At the WC level, hcp Rh(0001) (t_film = 8.7 Å) shows a density of states within about 0.2 eV of the Fermi level of 1.956 states/eV per atom.
According to PBE, MgZnSiO4 (space group Imma, orthorhombic) has a volume of 9.8 Å³/atom.
At the LDA level, BeTiB(11-20) (space group P-6m2, hexagonal) (t_film = 8.2 Å) shows a density of states within about 0.2 eV of the Fermi level of 0.578 states/eV per atom.
At the PBE+D3(BJ) level, a neutral Te vacancy (next to 6 Sb) in BiSbTe3 (space group C2/m, monoclinic) (30-atom supercell, elemental reference states) shows a formation energy of 1.99 eV.
According to PBE, Zr2TiN3(10-10) (space group P-3m1, trigonal) (t_film = 10.9 Å) (remark: doubtful: it includes the strain energy of another functional's geometry) has a surface energy of 2.56 J/m2.
According to PBE, Mn2NiZn(110) (space group P4/mmm, tetragonal) (t_film = 4.1 Å) has a net magnetic moment of 2.06 μB/atom.
According to PBE, NaLiGe2Si2N6 (space group Cm, monoclinic) has a mean electronic relative permittivity of 4.622 and a long-wavelength refractive index (mean over directions) of 2.150.
According to vdW-DF-cx, S-site Br (site 3 of 4) in InGa3S4 (space group P3m1, trigonal) (1-in-16 replacement) (remark: doubtful: the moment doesn't fit the electron count, so bands are partly filled on this k-mesh) has a net spin moment of the cell of 0.778 μB and a largest spin moment on one atom of 0.113 μB.